| Formula | Symmetry | Case | Functional | Remark | Result |
|---|---|---|---|---|---|
| SiH3Cl adsorbed on the silicon-terminated (112) face of tetragonal WSi2 already covered with 6.4 bromine atoms per square nanometer | - | periodic surface cell of 1.24 square nanometres | rev-vdW-DF2 | the surface itself rearranges; the layer has a lower arrangement that the search missed | net atoms-in-molecules (AIM) charge of the adsorbate -0.02 e; adsorption-induced work function change 0.12 eV; maximum harmonic vibrational wavenumber of the adsorbate 2207 cm^-1 |
| amorphous indium-gallium oxide (3:1 In:Ga) | - | O atom (bonded to 4 In; 3.75 Å from the defect) at interstitial H (charge +1; as a hydroxyl; nearest metals In at 2.4 Å, In at 2.6 Å, Ga at 2.8 Å, In at 2.8 Å and In at 3.0 Å) | DFT-r2SCAN | not checked against measurements; a learned potential made the glass; includes a lasting rearrangement of the glass; without the cell's charged background, about 0.2 eV higher per unit of positive charge; with the core hole its sign may differ | O 1s XPS binding energy shift (initial-state approximation) referenced to the mean of all O sites in the defect-free film 0.10 eV; ΔE_B(O 1s, initial state) with respect to the same site in the defect-free cell -0.06 eV |
| product complex for the gas-phase ligand-exchange reaction WH2Cl3 + AlH3 → WH3Cl2 + AlH2Cl | - | spin multiplicity 2 | PW6B95-D3(BJ)//ωB97X-D3(BJ) (ωB97X-V for some structures) | not checked against measurements; a structure keeps a stray imaginary mode; strong spin-orbit coupling is left out | ΔH_298 with respect to the isolated reactants -191.7 kJ/mol |
| amorphous indium-zinc oxide (1:1 In:Zn) | - | O atom (bonded to 1 In and 2 Zn; to 2 In and 2 Zn without the defect; 3.81 Å from the defect) at interstitial H (charge -1; as a hydroxyl; nearest metals Zn at 2.4 Å, Zn at 2.5 Å, Zn at 2.8 Å, Zn at 2.8 Å and Zn at 2.8 Å) | DFT-r2SCAN | not checked against measurements; a learned potential made the glass; it may ionize in a larger cell; metals trap two of the electrons, and in HSE06 such forms are almost never as stable as charge +1; without the cell's charged background, about 0.2 eV higher per unit of positive charge; with the core hole its sign may differ | O 1s XPS binding energy shift (initial-state approximation) referenced to the mean of all O sites in the defect-free film -0.18 eV; ΔE_B(O 1s, initial state) with respect to the same site in the defect-free cell -0.32 eV |
| tetragonal ordered AlSb0.5As0.5 | P-4m2 | Ta_{Al}, chemically ordered alloy | r²SCAN+rVV10 with HSE06 band edges | a charge may not be stable | upper limit of the stable charge-state range 2 e |
| bare CoSi2(111), ending in a Si-Co-Si trilayer | - | O atom (bonded to Mo, and to Si of the surface) of intact adsorbed MoOCl4, coverage 0.91 per nm² | r²SCAN ΔSCF on r²SCAN+rVV10 geometries | its lab check passed, but had no case like this; partly dissociated, with a bond stretched by over 18%; at best metastable, as a reacted form is lower | O 1s core-level binding energy (CLBE, Fermi-level reference, aligned to one measured peak) 529.85 eV |
| GaN | - | Mn_{Ga}–Mg_{Ga} center, charge -1, spin 2, about Cs symmetry, nucleus: Ga with 4 N at 1.92 to 1.96 Å, 3.21 Å from the atom with the most spin, mean of 2 alike | DD-PBE0 on HSE06 geometries | the isotropic part lacks core polarization | isotropic hf interaction constant a of ⁶⁹Ga 11.3 MHz; Ga-69 dipolar hyperfine constant A_dip (A∥ = A_iso + 2A_dip) 0.74 MHz |
| gallium(III) phosphide | - | Tc at the Ga position, charge -1, spin 1/2, about C3v symmetry, nucleus: P with 1 Tc at 2.33 Å and 3 Ga at 2.34 Å, 2.33 Å from the atom with the most spin | PBEsol on HSE06 geometries | - | N↑ − N↓ in the atom's Voronoi cell 0.079 electrons |
| F-terminated bixbyite In2O3(111) (3.4 F nm⁻²) | - | ligand transfer F* + AlCl(CH3)2 → CH3* + AlFCl(CH3), which hands CH3 to a top In atom (originally bonded to 3 O and 3 F; already with 2 CH3 in place of as many F; already 2.7 Å from its original site), in-plane supercell area: 1.78 nm2 | r²SCAN+rVV10 | the reagent may bind far more strongly at the surface's O | ZPE(TS) − ZPE(adsorbed state) -0.01 eV; zero-point energy contribution to the adsorption energy prior to reaction 0.01 eV |
| otherwise clean AlN(10-10) surface | - | reaction GaCl3(g) + NH2* → NH(GaCl2)* + HCl(g) (exchange with a surface group; the two bonds swap partners) at a surface Al atom, H on an adjacent N, 1.23 nm² surface cell | r²SCAN+rVV10 | the reference surface relaxed to a lower form; the saddle covers only part of the step; the surface rearranged as it relaxed | net charge of the reacting N atom from Bader analysis of the transition state -1.72 e; net charge of the reacting H atom from Bader analysis of the transition state 0.40 e; net charge of the reacting Ga atom from Bader analysis of the transition state 1.65 e; net charge of the reacting Cl atom from Bader analysis of the transition state -0.54 e |
| amorphous In-Zn oxide (In:Zn = 1:3) | - | O atom (bonded to 1 In and 3 Zn at 1.98 to 2.28 Å), defect-free, quenched sample 6 | HSE06 on r²SCAN geometries | such values missed their lab check; a learned potential made the glass | ¹⁷O C_Q 2.34 MHz |
| CaF2 | Fm-3m | Rh on Ca's site | DFT-HSE06 | less sure for a partly filled d or f shell; the carriers may be the host's own; a charge may not be stable; the host's gap may be too narrow | charge-state transition level (2+/3+) referenced to the VBM 0.74 eV; charge-state transition level (2+/3+) under the CBM 8.70 eV |
| ZrN | Fm-3m | dissolved Cd, rich limits set by the pure elements or spontaneous vacancies, ignoring other compounds | RPBE on r²SCAN geometries | not checked against measurements | activation energy for interstitial diffusion at equilibrium under Zr-rich conditions, referenced to the most stable site 9.10 eV; activation energy for interstitial diffusion at equilibrium under N-rich conditions, referenced to the most stable site 11.07 eV |
| adsorbate-free Cu(111) | - | C atom (bonded to H, 2 C and Zr; one of 5 alike) of intact adsorbed ZrCp(NMe2)3, surface coverage 0.67 nm⁻² | PBEsol ΔSCF on r²SCAN+rVV10 geometries | not checked against measurements; a charge-transfer final state, so the main line may lie higher | core-level C 1s binding-energy shift (relative to C bonded to H, 2 C and Zr in gaseous ZrCp(NMe2)3, after adding the adsorbate-free surface's work function) 0.27 eV |
| A-type La2O3 | - | Hf_{La}–F_{O} center, charge -1, spin 1/2, on the O site with 6 La at a mean 2.73 Å, about C1 symmetry, nucleus: Hf with 5 O at 2.04 to 2.13 Å, part of the defect, 4.2 Å from the atom with the most spin | r²SCAN on HSE06 geometries | the cell is far too small for this state | N↑ − N↓ in the atom's Voronoi cell 0.003 electrons |
| amorphous In-Zn oxide (In:Zn = 2:1) | - | O atom (bonded to 3 In and 1 Zn at 2.01 to 2.22 Å), defect-free, quenched sample 5 | DFT-r2SCAN | such values missed their lab check; a learned potential made the glass; the sign means little, as η is near 1 | ¹⁷O C_Q -1.84 MHz; EFG asymmetry parameter η 0.93 |
| θ-Al2O3 | - | migration of the Cl interstitial, path: the lowest for long-range travel along one line, charge +1 | DFT-r2SCAN | a rival form or path lies close; not checked against measurements | ΔV_m (> 0 if the migration barrier rises under compression) -1.0 Å^3; slope of migration energy vs. tensile biaxial strain in the (001) plane 31 meV/%; strain derivative of the migration barrier for uniaxial stress along [100] (tensile strain positive) -91 meV/% |
| ferroelectric orthorhombic HfO2 | - | Si_{Hf}–Mg_{Hf} center, charge -3, spin 1/2, about C1 symmetry, nucleus: Mg with 6 O at 2.11 to 2.27 Å, part of the defect, 3.19 Å from the atom with the most spin | r²SCAN on HSE06 geometries | the electron may be partly the host's own | N↑ − N↓ in the atom's Voronoi cell 0.003 electrons |
| amorphous InGaZnO4 of low density (4.75 g/cm³) | - | In atom (bonded to 4 O; to 5 O without the defect; 3.68 Å from the defect) at interstitial H (charge +1; as a hydroxyl; nearest metals Ga at 2.4 Å, Zn at 2.6 Å, In at 2.7 Å, Ga at 3.2 Å and Zn at 3.3 Å) | DFT-r2SCAN | such values missed their lab check, which had only other elements; a learned potential made the glass; includes a lasting rearrangement of the glass | quadrupole coupling constant C_Q of ¹¹⁵In 574 MHz; EFG asymmetry parameter η 0.21 |
| pristine C54 TiSi2(001) | - | surface Ti atom (bonded to H and 8 Si; 0.1 Å below the adsorbate-free surface's top heavy atom) beside intact adsorbed W(NtBu)2(NMe2)2, surface coverage 0.64 nm⁻² | r²SCAN ΔSCF on r²SCAN+rVV10 geometries | its lab check passed, but had no case like this; the thin slab distorts; the surface is metastable, as it has a lower form; partly dissociated, with a bond stretched by over 18%; a bond of the surface opens | titanium 2p3/2 core-electron binding energy shift (ΔCEBE) from the same level in the substrate 0.23 eV; initial-state contribution to the Ti 2p3/2 core-level shift relative to the substrate peak 0.51 eV; screening component of the substrate-referenced titanium 2p3/2 binding-energy shift -0.28 eV |
| reaction AlH(N(CH3)2)* → Al(N(CH3)2)* + H* on Al/Cu-terminated η2-CuAl(001) (axes b < c < a) | - | - | rev-vdW-DF2 | this method puts whole depositions too far uphill | ΔE of reaction with adsorbates at infinite separation 0.25 eV |
| SiH3CH3 adsorbate on the CoSi(100) slab with mixed Co–Si termination and a pre-existing Cl adlayer of 8.5 atoms/nm² | - | periodic surface cell of 1.17 square nanometres | rev-vdW-DF2 | this method missed its lab check on clean surfaces; the surface itself rearranges; it may split as it lands; it binds differently on the clean surface | E_ads − E_ads(clean surface), positive if weaker 0.95 eV |
| reaction Rh(C2H4)2(acac)* → Rh(CH3C(O)CHC(CH2)O)(C2H4)2* + H* on Rh(211) precovered with 5.6 CH3 per nm² | - | 1.78 nm² cell, acac: acetylacetonate | optB88-vdW//rev-vdW-DF2 | the same calculation in rev-vdW-DF2 missed its lab check on clean surfaces' barriers | forward activation barrier from the adsorbed reactant 0.80 eV; transition-state energy relative to the gas-phase reactant -0.26 eV |
| [Cu(C6H6NO6)(H2O)2]- (solvent: water) | - | octahedral, doublet, ligand bound by 1 amine N and 3 carboxyl O; ligand, in any protonation state: nitrilotriacetate | ωB97M-V/SMD//B3LYP-D4 with no outer waters | - | lowest Cu–O(carboxyl) Wiberg bond index 0.08; max WBI(Cu–O_carboxyl) 0.21; Wiberg bond order between copper and the ligand's amine nitrogen 0.22; smallest Wiberg bond order among the Cu–OH2 bonds 0.05; highest Wiberg bond index (WBI) between Cu and a coordinated water molecule 0.15 |
| V_Si with 2 H atoms added, near the interface of Si2N2O on Si(001) | - | located in Si, interface 1 at a distance of 3.5 Å | HISS | one site in one model; one charge is only metastable; the same calculation in HSE06 missed its lab check | thermodynamic transition level ε(-1/-2) relative to the Si valence band maximum 1.67 eV |
| wurtzite GaN with 8.33% Sr and 8.33% Ge on the cation sublattice | - | zero pressure, single Ga40Sr4Ge4N48 SQS realization, uniform (no nucleation or domain walls) switching through the layered hexagonal structure | DFT-PBEsol | not checked against measurements | barrier height for polarization switching 422.3 meV per formula unit; energy difference between the reversed and initial states at fixed dopant positions 3.5 meV per formula unit; switched charge density along c divided by two (P_s) 129.2 μC cm⁻² |
| outward diffusion of C at the Sc-terminated ScSi(010) surface | - | axes c < a < b, 1.7 C atoms/nm², from its most stable site 2.15 to 4.3 Å deep to that up to 2.15 Å deep | rev-vdW-DF2 + harmonic transition-state theory | not checked against measurements; run without spin, though it may be magnetic | rate constant at 200 °C expressed as log₁₀(k/s⁻¹) -4.1; rate constant at 300 °C expressed as log₁₀(k/s⁻¹) -1.1; rate constant at 400 °C expressed as log₁₀(k/s⁻¹) 1.0 |
| gaseous Ta(CH3CH2O)(CH3)2Cl2 | - | - | ωB97X-D3(BJ) | - | electric dipole magnitude 5.06 D |
| cubic C | Fd-3m | Va_{C}–As_{C} center, N↑ − N↓ equivalent to 2 μB at q = +1 and 1 μB at q = 0 | DFT-HSE06 | such values missed their lab check | free-to-bound emission linewidth at 0 K (hole capture in charge state 0) 0.23 eV |
| the reaction Ni(dmap)2* → Ni(CH3N(CH3)CH2C(CH3)O)(dmap)* + H* on Ni/Si-terminated NiSi(111) precovered with 7.8 Ni per nm² | - | 1.54 nm² cell, dmap: 1-dimethylamino-2-propoxide | rev-vdW-DF2 | this method missed its lab check on clean surfaces' barriers; the barrier may be too high, as the path starts above the reactants' lowest state; the clean surface was searched harder than the layer; it binds differently on the clean surface | transition-state energy relative to that on the clean surface, both referenced to the gas phase 0.81 eV |
| 2H-phase MoTe2 (P63/mmc) with 1% N-for-Te substitution (dopant concentration 2.6×10²⁰ cm⁻³) | - | bulk layered compound, periodic impurities in the neutral charge state, lattice vectors from r2SCAN+rVV10 before doping, SOC off | LAK on r²SCAN+rVV10 geometries | not checked against measurements | shift upon doping of the lowest component of the split minority-spin CBM 0.025 eV; spectral weight w of the lowest-lying sublevel of the minority-spin conduction-band edge 82 %; doping-induced shift of the second-lowest level of the split conduction band edge (minority spin) 0.142 eV; spectral weight of the 2nd-lowest sublevel of the split CB edge for minority spin 11 % |
| aqueous-phase attack of the OH⁻ ion that cleaves the Si–N bond of SiF3-N(SiH3)2 (a cluster representing silicon nitride) | - | extra explicit H2O: 6, etchant: 1 M, path: second alternative to the lowest found, mechanism: associative | PBE0-D3(BJ)/SMD//B3LYP-D4 | this method missed its lab check; rough, as a constrained structure stands in for a saddle; ωB97M-V's Si-N barriers are far below those from measured etch rates | Gibbs free energy barrier at 25 °C (largest rise from the reactants or any preceding minimum) 73.5 kJ/mol |